| compound | symmetry | case | functional | calculated electronic band gap [eV] |
|---|---|---|---|---|
| ThOsH₆ | R-3m | biaxial ε∥ = +3%, (10-10) plane | HSE12 | 3.5 |